Simulation summary

Br + Nb system (two neutral atoms in free space), spin treatment: unrestricted, state: lowest found
functional: scalar-relativistic r2SCAN
N↑ − N↓ at 0.8 Å separation: 0.00
N↑ − N↓ at 0.9 Å separation: 0.00
N↑ − N↓ at 1 Å separation: 0.00
N↑ − N↓ at 1.1 Å separation: 0.00
N↑ − N↓ at 1.2 Å separation: 2
N↑ − N↓ at 1.8 Å separation: 4

acid dissociation [RuO2(OH)(H2O)2]⁺ ⇌ [RuO(OH)4] + H⁺ in water
functional: PBE0-D3(BJ)/SMD//B3LYP-D4 with 12 explicit outer waters
remark: the same calculation in ωB97M-V/SMD missed its lab check; the method's mean absolute error on like measurements is 2.2 log units; a closed shell was kept, though an open one is lower; a structure keeps a stray imaginary mode
pK_a at 25 °C: 0.0

wurtzite GaN [P63mc], interstitial Al, charge +3
functional: HSE06 (partly with r2SCAN force constants) + T-matrix
remark: not checked against measurements; the defect's scattering is probably a little low; a weak resonance can come from the cell's size
phonon-scattering resonance frequency f_res: 3.1 THz

aqueous conversion of [CoF4(H2O)2]⁻ (octahedral, singlet) to [CoF4(H2O)2]⁻ (octahedral, quintet)
functional: LC-ωPBE-D3(BJ)/SMD//B3LYP-D4 with no outer waters
remark: not checked against measurements
standard ΔG at 25 °C: -22.7 kJ/mol

aqueous cleavage of the Si-Si bond of Si(BH3⁻)(SiH3)(OH)-SiH3 (a cluster model of silicon with boron) by F⁻, 3 additional explicit water molecules, 1 M etchant, direct pathway without adduct formation
functional: ωB97M-V/C-PCM//B3LYP-D4
remark: this method missed its lab check; continuum solvation is poor at so high a charge
effective activation Gibbs energy at 25 °C (maximum rise above the lowest preceding minimum, reactants included): 76.7 kJ/mol
log10 of the Eyring rate constant per bond (s⁻¹) at 25 °C and 1 M etchant: -0.7

gas-phase abstraction Ir(EtCp)(cod) + H → Ir(cyclo[CH2CH2CHCHCH2CHCHCH])(EtCp) + H2, cod: 1,5-cyclooctadiene
functional: ωB97X-D3(BJ)
C–H bond distance (reacting bond, first reactant): 1.10 Å
Mayer bond order of the first reactant's reacting carbon–hydrogen bond: 0.94
Hirshfeld charge of Ir in the first reactant: 0.19 e
first-reactant Hirshfeld net charge on the reacting C: -0.08 e

Pt(110) surface carrying 4.6 adsorbed chlorine atoms per nm², with no termination before adsorption, 0.87 nm² surface cell
functional: RPBE//r2SCAN+rVV10
remark: its electronic state is in doubt; r2SCAN+rVV10 missed its lab check on level shifts; r2SCAN+rVV10's magnetism here may be an artefact
electron work function: 5.54 eV
ΔΦ relative to the unmodified surface: 0.42 eV

SiH2OCH3 adsorbed on Si-terminated ZrSi2(021) (axes c < a < b)
functional: RPBE//rev-vdW-DF2
remark: the same calculation in rev-vdW-DF2 missed its lab check
reaction energy of formation from gaseous CH4, H2O, SiH4 and H2: 0.18 eV

aqueous cleavage of the Si-O bond of Si(OH)2F-OSiH3 (a cluster model of SiO2) by water (helped by NH4⁺), with 3 extra explicit water molecules and 1 M etchant, via an associative route
functional: ωB97M-V/SMD//B3LYP-D4
remark: this method missed its lab check
effective activation Gibbs energy at 25 °C (maximum rise above the lowest preceding minimum, reactants included): 57.6 kJ/mol
log10 of the Eyring rate constant per bond (s⁻¹) at 25 °C and 1 M etchant: 2.7
log k2 (Eyring, per bond, k2 in M⁻¹ s⁻¹, 25 °C, infinite dilution): 2.7

Cu(110) surface carrying 11.2 adsorbed fluorine atoms per nm², with no termination before adsorption, reaction F(g) → F(surface), 0.72 nm² surface cell
functional: rev-vdW-DF2//r2SCAN+rVV10
remark: r2SCAN+rVV10 missed its lab check; a rebuilt layer, which a real surface needn't reach
mean energy change of the reaction on going from zero to this coverage: -3.98 eV

Al5Ni2Zr [I4/mmm], single-crystalline, (100) top surface, in-plane current with I ⟂ [010], specularity parameter p = 0 at all surfaces
functional: r2SCAN + a Boltzmann size-effect model
remark: not checked against measurements; its bulk resistivity comes from a calculation that missed its lab check
electrical resistivity at T = 295 K for a square cross-section interconnect line with 5 nm width: 115 μΩ cm
electrical resistivity at T = 295 K for a square cross-section interconnect line with 10 nm width: 70.9 μΩ cm
electrical resistivity at T = 295 K for a square cross-section interconnect line with 20 nm width: 48.3 μΩ cm

gaseous PCl2(OSiMe3)⁺, doublet, cation of: dichloro(trimethylsiloxy)phosphine
functional: ωB97X-D3(BJ)
ZPVE: 3.290 eV

clean (100) facet of the cubic polymorph of TaN (distorted structure), surface Ta atom (bonded to 5 N, and to Cl of the adsorbate; 0.6 Å below the adsorbate-free surface's top heavy atom; one of 4 alike) beside reacted SiCl4 (split into Si (on N) and 4 × Cl (on Ta)), surface coverage 0.65 nm⁻²
functional: PBEsol ΔSCF on r2SCAN+rVV10 geometries
remark: its lab check passed, but had no case like this; the thin slab distorts; the surface is metastable, as it has a lower form; the slab is probably too thin, so it may be 0.4 eV off; other products may be lower
Ta 4f7/2 binding energy shift relative to the substrate peak: -0.12 eV

germanium (100) surface (2×1) whose dimers each carry one hydrogen atom and one OH group, with all the groups on the same side of the row, surface O atom (bonded to Ge, and to Hf of the adsorbate; 0.1 Å above the adsorbate-free surface's top heavy atom) beside the adsorbed product of the step O-H* + HfCl4 → O-HfCl3* + HCl, surface coverage 0.78 nm⁻²
functional: r2SCAN ΔSCF on r2SCAN+rVV10 geometries
remark: its lab check passed, but had no case like this; the product may have lower forms
O 1s BE (vs. E_vac of the adsorbate-free surface, one-point calibration to experiment): 535.13 eV

cyclo[C(C)CCHCHCH] adsorbed on Ni/Si-terminated NiSi(111)
functional: optB88-vdW//rev-vdW-DF2
remark: the same calculation in rev-vdW-DF2 missed its lab check; the surface itself rearranges
formation energy relative to CH4(g) and H2(g): 7.28 eV

HF2⁻-induced Si–Si cleavage of Si(SiH3)2F-SiH3 in water (cluster model for Si), with 3 extra explicit water molecules and 1 M etchant, via an associative route
functional: LC-ωPBE-D3(BJ)/SMD//B3LYP-D4
remark: this method missed its lab check; B3LYP-D4 and ωB97M-V disagree, so the saddle may be misplaced
effective activation Gibbs energy at 25 °C (maximum rise above the lowest preceding minimum, reactants included): 96.1 kJ/mol
log10 of the Eyring rate constant per bond (s⁻¹) at 25 °C and 1 M etchant: -4.0